{"compound": "low-cristobalite SiO₂(101) carrying 4.9 single silanol (≡Si–OH) sites per nm²", "system": "etch step (*O)2SiF2 + COF2(g) → (*O)SiF3 + *OCOF (COF2 breaking the Si-O back bond; once the site has reacted with 1 HF), in-plane cell area of 1.63 nm²", "method": "r²SCAN+rVV10", "E_HOMO − E_vac of the slab before reaction [eV]": -8.20, "energy of the lowest unoccupied state of the initial slab, referenced to vacuum [eV]": -1.59, "transition-state shift in the cell's outward dipole moment, referenced to the surface before the step [e Å]": -0.02}
{"compound": "Si(111), H-capped at every top Si atom, with Cl in place of 0.9 H per nm²", "system": "cell area 1.15 nm²", "method": "HSE06//r²SCAN+rVV10", "remark": "r2SCAN+rVV10 missed its lab check on level shifts", "valence band edge of the slab, referenced to the vacuum level [eV]": -5.37, "LUMO level of the slab relative to vacuum [eV]": -3.66}